Calculated properties

Q: What does PET-OMAD-S (machine-learned potential) give for orthorhombic Ga2PSb (No. 31)?
A: The Voigt–Reuss–Hill shear modulus is 33.73 GPa, the isotropic Young's modulus in the Voigt–Reuss–Hill (VRH) scheme is 85.42 GPa, the VRH Poisson's ratio is 0.266, the empirically predicted hardness H_V is 5.094 GPa, the polycrystalline longitudinal sound velocity is 4.567 km s⁻¹ and the polycrystalline shear wave velocity is 2.578 km s⁻¹.

Task: estimate the PET-OMat-S (machine-learned potential) result for tetragonal CdZn2SeTe2 (No. 119).
Answer: Voigt–Reuss–Hill shear modulus 21.36 GPa, isotropic Young's modulus in the Voigt–Reuss–Hill (VRH) scheme 54.94 GPa, elastic stiffness coefficient c11 74.55 GPa, elastic stiffness coefficient c12 19.28 GPa, elastic stiffness coefficient c13 33.71 GPa and elastic stiffness coefficient c33 62.80 GPa

Task: estimate the DFT-PBEsol result for cubic Cs3CoH6 (No. 225).
Answer: Voigt–Reuss–Hill shear modulus 13.57 GPa, isotropic Young's modulus in the Voigt–Reuss–Hill (VRH) scheme 34.18 GPa, elastic stiffness coefficient c11 45.04 GPa, elastic stiffness coefficient c12 13.08 GPa and elastic stiffness coefficient c44 12.16 GPa

Task: estimate the DFT-PBEsol result for trigonal CdHg3Zn2S6 (No. 156).
Answer: Voigt–Reuss–Hill shear modulus 19.80 GPa, isotropic Young's modulus in the Voigt–Reuss–Hill (VRH) scheme 53.87 GPa, elastic stiffness coefficient c11 87.06 GPa and elastic stiffness coefficient c12 50.87 GPa

Q: What does PET-OMat-S (machine-learned potential) give for tetragonal MnNi2Cu (No. 139)?
A: The Voigt–Reuss–Hill shear modulus is 72.67 GPa, the isotropic Young's modulus in the Voigt–Reuss–Hill (VRH) scheme is 167.9 GPa, the elastic stiffness coefficient c11 is 134.7 GPa, the elastic stiffness coefficient c12 is 32.69 GPa, the elastic stiffness coefficient c13 is 66.38 GPa and the elastic stiffness coefficient c33 is 138.1 GPa.

Q: What does PET-MAD-S 1.6 (machine-learned potential) give for Hf2Rh2In (P4/mbm)?
A: The Voigt–Reuss–Hill shear modulus is 56.08 GPa, the isotropic Young's modulus in the Voigt–Reuss–Hill (VRH) scheme is 150.2 GPa, the elastic stiffness coefficient c11 is 214.9 GPa, the elastic stiffness coefficient c12 is 133.0 GPa, the elastic stiffness coefficient c13 is 117.6 GPa and the elastic stiffness coefficient c33 is 235.7 GPa.

Q: What does PET-OMAD-S (machine-learned potential) give for tetragonal Ta5Mo4Pt (No. 123)?
A: The Voigt–Reuss–Hill shear modulus is 67.35 GPa, the isotropic Young's modulus in the Voigt–Reuss–Hill (VRH) scheme is 183.6 GPa, the elastic stiffness coefficient c11 is 328.8 GPa, the elastic stiffness coefficient c12 is 177.5 GPa, the elastic stiffness coefficient c13 is 161.2 GPa and the elastic stiffness coefficient c33 is 347.0 GPa.

Task: estimate the DFT-PBEsol result for monoclinic Sr4ZnCdO6 (No. 12).
Answer: Voigt–Reuss–Hill shear modulus 46.35 GPa, isotropic Young's modulus in the Voigt–Reuss–Hill (VRH) scheme 119.7 GPa, ω_max(Γ) of the simulation cell 606.5 cm-1, VRH Poisson's ratio 0.291, polycrystalline longitudinal sound velocity 5.292 km s⁻¹ and polycrystalline shear wave velocity 2.871 km s⁻¹

Q: What does PET-OMAD-S (machine-learned potential) give for Mg2Ru2P (P4/mbm)?
A: The Voigt–Reuss–Hill shear modulus is 59.94 GPa, the isotropic Young's modulus in the Voigt–Reuss–Hill (VRH) scheme is 156.3 GPa, the elastic stiffness coefficient c11 is 276.0 GPa, the elastic stiffness coefficient c12 is 165.6 GPa, the elastic stiffness coefficient c13 is 53.07 GPa and the elastic stiffness coefficient c33 is 178.1 GPa.

Q: What does SevenNet-l3i5 (machine-learned potential) give for rhombohedral LuLaO2 (No. 166)?
A: The Voigt–Reuss–Hill shear modulus is 46.89 GPa, the isotropic Young's modulus in the Voigt–Reuss–Hill (VRH) scheme is 123.3 GPa, the elastic stiffness coefficient c11 is 233.6 GPa, the elastic stiffness coefficient c12 is 110.7 GPa, the elastic stiffness coefficient c13 is 47.28 GPa and the elastic stiffness coefficient c33 is 159.5 GPa.

Task: estimate the PET-OMAD-S (machine-learned potential) result for trigonal Ti2HfCN2 (No. 164).
Answer: Voigt–Reuss–Hill shear modulus 169.8 GPa, isotropic Young's modulus in the Voigt–Reuss–Hill (VRH) scheme 415.1 GPa, elastic stiffness coefficient c11 470.8 GPa, elastic stiffness coefficient c12 128.7 GPa, elastic stiffness coefficient c13 154.5 GPa and elastic stiffness coefficient c33 427.8 GPa

Q: What does EAM (force field) give for Ti2CoCu (Fm-3m)?
A: The Voigt–Reuss–Hill shear modulus is 33.17 GPa, the isotropic Young's modulus in the Voigt–Reuss–Hill (VRH) scheme is 91.25 GPa, the elastic stiffness coefficient c11 is 129.5 GPa, the elastic stiffness coefficient c12 is 118.6 GPa, the elastic stiffness coefficient c44 is 86.24 GPa and the VRH Poisson's ratio is 0.376.

Q: What does PET-MAD-S 1.6 (machine-learned potential) give for Sc2PdAg (P4/mmm)?
A: The Voigt–Reuss–Hill shear modulus is 36.70 GPa, the isotropic Young's modulus in the Voigt–Reuss–Hill (VRH) scheme is 96.71 GPa, the elastic stiffness coefficient c11 is 128.0 GPa, the elastic stiffness coefficient c12 is 66.61 GPa, the elastic stiffness coefficient c13 is 69.50 GPa and the elastic stiffness coefficient c33 is 128.9 GPa.

Q: What does DFT-r2SCAN give for monoclinic Ba2Sr4N3H3 (No. 12)?
A: The Voigt–Reuss–Hill shear modulus is 22.68 GPa, the isotropic Young's modulus in the Voigt–Reuss–Hill (VRH) scheme is 56.72 GPa, the energy relative to the composition-weighted average of Ba2NH and Sr2NH in their P-3m1 forms is 3.870 meV per atom, the VRH Poisson's ratio is 0.251, the polycrystalline longitudinal sound velocity is 3.898 km s⁻¹ and the polycrystalline shear wave velocity is 2.249 km s⁻¹.

Q: What does PET-OMat-S (machine-learned potential) give for monoclinic Ba2Zn3HgAl2Ge2 (No. 5)?
A: The Voigt–Reuss–Hill shear modulus is 28.46 GPa, the isotropic Young's modulus in the Voigt–Reuss–Hill (VRH) scheme is 70.93 GPa, the ω_max(Γ) of the simulation cell is 237.4 cm-1, the energy relative to the composition-weighted average of BaZn2AlGe and BaHg2AlGe in their Imm2 forms is -16.67 meV per atom, the VRH Poisson's ratio is 0.246 and the polycrystalline longitudinal sound velocity is 3.695 km s⁻¹.

Q: What does PET-OMat-S (machine-learned potential) give for tetragonal FeCo2Ni (No. 99)?
A: The Voigt–Reuss–Hill shear modulus is 80.25 GPa, the isotropic Young's modulus in the Voigt–Reuss–Hill (VRH) scheme is 207.2 GPa, the elastic stiffness coefficient c11 is 315.2 GPa, the elastic stiffness coefficient c12 is 41.83 GPa, the elastic stiffness coefficient c13 is 130.7 GPa and the elastic stiffness coefficient c33 is 249.5 GPa.

Task: estimate the SevenNet-l3i5 (machine-learned potential) result for monoclinic Tl4Cr2F2I3Cl3 (No. 5).
Answer: Voigt–Reuss–Hill shear modulus 5.56 GPa, isotropic Young's modulus in the Voigt–Reuss–Hill (VRH) scheme 14.69 GPa, ω_max(Γ) of the simulation cell 435.0 cm-1, energy relative to the composition-weighted average of Tl2CrFCl3 and Tl2CrFI3 in their Immm forms 0.371 meV per atom, VRH Poisson's ratio 0.320 and polycrystalline longitudinal sound velocity 1.926 km s⁻¹

Task: estimate the PET-OMat-S (machine-learned potential) result for BaCoTe2O8 (C2/m).
Answer: Voigt–Reuss–Hill shear modulus 18.40 GPa, isotropic Young's modulus in the Voigt–Reuss–Hill (VRH) scheme 46.61 GPa, VRH Poisson's ratio 0.267, polycrystalline longitudinal sound velocity 3.545 km s⁻¹, polycrystalline shear wave velocity 1.999 km s⁻¹ and θ_D^el 255.4 K

Task: estimate the DFT-r2SCAN result for monoclinic Sr2GaGeN (No. 11).
Answer: Voigt–Reuss–Hill shear modulus 36.46 GPa, isotropic Young's modulus in the Voigt–Reuss–Hill (VRH) scheme 89.08 GPa, VRH Poisson's ratio 0.222, polycrystalline longitudinal sound velocity 4.657 km s⁻¹, polycrystalline shear wave velocity 2.785 km s⁻¹ and θ_D^el 320.6 K

Task: estimate the SevenNet-l3i5+D3(BJ) (machine-learned potential) result for triclinic RbLiSnBr5Cl (No. 1).
Answer: Voigt–Reuss–Hill shear modulus 4.99 GPa, isotropic Young's modulus in the Voigt–Reuss–Hill (VRH) scheme 13.15 GPa, ω_max(Γ) of the simulation cell 286.0 cm-1, energy relative to the composition-weighted average of RbLiSnCl6 and RbLiSnBr6 in their P312 forms -1.232 meV per atom, VRH Poisson's ratio 0.317 and polycrystalline longitudinal sound velocity 2.270 km s⁻¹

Q: What does PET-OMAD-S (machine-learned potential) give for monoclinic Ag6SiGeTe8 (No. 6)?
A: The Voigt–Reuss–Hill shear modulus is 9.64 GPa, the isotropic Young's modulus in the Voigt–Reuss–Hill (VRH) scheme is 27.05 GPa, the ω_max(Γ) of the simulation cell is 325.7 cm-1, the energy relative to the composition-weighted average of Ag3SiTe4 and Ag3GeTe4 in their Pmn21 forms is 0.143 meV per atom, the VRH Poisson's ratio is 0.402 and the polycrystalline longitudinal sound velocity is 3.096 km s⁻¹.

Q: What does PET-MAD-S 1.6+D3(BJ) (machine-learned potential) give for Na4AlGa3P4H4 (Cm)?
A: The Voigt–Reuss–Hill shear modulus is 31.62 GPa, the isotropic Young's modulus in the Voigt–Reuss–Hill (VRH) scheme is 76.24 GPa, the ω_max(Γ) of the simulation cell is 1644 cm-1, the energy relative to the composition-weighted average of NaAlPH and NaGaPH in their P63mc forms is 0.846 meV per atom, the VRH Poisson's ratio is 0.206 and the polycrystalline longitudinal sound velocity is 5.497 km s⁻¹.

Q: What does DFT-HSE06 give for monoclinic CuAlSTe (No. 9)?
A: The Voigt–Reuss–Hill shear modulus is 30.40 GPa, the isotropic Young's modulus in the Voigt–Reuss–Hill (VRH) scheme is 79.36 GPa, the VRH Poisson's ratio is 0.305, the polycrystalline longitudinal sound velocity is 4.865 km s⁻¹, the polycrystalline shear wave velocity is 2.577 km s⁻¹ and the θ_D^el is 302.9 K.

Task: estimate the MACE-MPA-0 (machine-learned potential) result for monoclinic Bi4SnSiO10 (No. 8).
Answer: Voigt–Reuss–Hill shear modulus 36.09 GPa, isotropic Young's modulus in the Voigt–Reuss–Hill (VRH) scheme 85.79 GPa, ω_max(Γ) of the simulation cell 837.2 cm-1, VRH Poisson's ratio 0.189, polycrystalline longitudinal sound velocity 3.527 km s⁻¹ and polycrystalline shear wave velocity 2.185 km s⁻¹

Q: What does MACE-MPA-0 (machine-learned potential) give for orthorhombic Hf2ZrFe6Al3 (No. 71)?
A: The Voigt–Reuss–Hill shear modulus is 92.51 GPa, the isotropic Young's modulus in the Voigt–Reuss–Hill (VRH) scheme is 230.7 GPa, the ω_max(Γ) of the simulation cell is 284.3 cm-1, the energy relative to the composition-weighted average of HfFe2Al and ZrFe2Al in their Fm-3m forms is 0.554 meV per atom, the VRH Poisson's ratio is 0.247 and the polycrystalline longitudinal sound velocity is 5.639 km s⁻¹.

Task: estimate the PET-MAD-S 1.6 (machine-learned potential) result for trigonal YScAu2Ge2 (No. 156).
Answer: Voigt–Reuss–Hill shear modulus 44.04 GPa, isotropic Young's modulus in the Voigt–Reuss–Hill (VRH) scheme 115.0 GPa, elastic stiffness coefficient c11 169.8 GPa, elastic stiffness coefficient c12 99.81 GPa, elastic stiffness coefficient c13 61.02 GPa and elastic stiffness coefficient c33 128.2 GPa

Task: estimate the PET-OMat-S (machine-learned potential) result for orthorhombic Zr5C4N (No. 71).
Answer: Voigt–Reuss–Hill shear modulus 159.1 GPa, isotropic Young's modulus in the Voigt–Reuss–Hill (VRH) scheme 383.8 GPa, VRH Poisson's ratio 0.206, polycrystalline longitudinal sound velocity 8.024 km s⁻¹, polycrystalline shear wave velocity 4.881 km s⁻¹ and θ_D^el 684.8 K

Q: What does MACE-MPA-0+D3(BJ) (machine-learned potential) give for monoclinic W4Se5Te3 (No. 8)?
A: The Voigt–Reuss–Hill shear modulus is 35.77 GPa, the isotropic Young's modulus in the Voigt–Reuss–Hill (VRH) scheme is 90.70 GPa and the VRH Poisson's ratio is 0.268.

Q: What does MACE-MPA-0 (machine-learned potential) give for RhAu8 (I4/mmm)?
A: The Voigt–Reuss–Hill shear modulus is 27.56 GPa, the isotropic Young's modulus in the Voigt–Reuss–Hill (VRH) scheme is 77.66 GPa, the elastic stiffness coefficient c11 is 183.8 GPa, the elastic stiffness coefficient c12 is 111.5 GPa, the elastic stiffness coefficient c13 is 131.2 GPa and the elastic stiffness coefficient c33 is 166.3 GPa.

Task: estimate the SevenNet-l3i5 (machine-learned potential) result for rhombohedral Ir2PdSn4 (No. 166).
Answer: Voigt–Reuss–Hill shear modulus 21.02 GPa, isotropic Young's modulus in the Voigt–Reuss–Hill (VRH) scheme 58.94 GPa, elastic stiffness coefficient c11 125.0 GPa, elastic stiffness coefficient c12 91.76 GPa, elastic stiffness coefficient c13 82.51 GPa and elastic stiffness coefficient c33 140.2 GPa

Q: What does SevenNet-l3i5 (machine-learned potential) give for Sc8RuPtPd4Zn2 (C2/m)?
A: The Voigt–Reuss–Hill shear modulus is 19.13 GPa, the isotropic Young's modulus in the Voigt–Reuss–Hill (VRH) scheme is 54.09 GPa, the ω_max(Γ) of the simulation cell is 229.8 cm-1, the energy relative to the composition-weighted average of Sc4RuPd2Zn and Sc4PtPd2Zn in their R-3m forms is -3.537 meV per atom, the VRH Poisson's ratio is 0.413 and the polycrystalline longitudinal sound velocity is 4.325 km s⁻¹.

Task: estimate the SevenNet-l3i5 (machine-learned potential) result for tetragonal Fe15GaGe4 (No. 123).
Answer: Voigt–Reuss–Hill shear modulus 44.84 GPa, isotropic Young's modulus in the Voigt–Reuss–Hill (VRH) scheme 123.6 GPa, elastic stiffness coefficient c11 206.1 GPa, elastic stiffness coefficient c12 151.9 GPa, elastic stiffness coefficient c13 150.4 GPa and elastic stiffness coefficient c33 201.7 GPa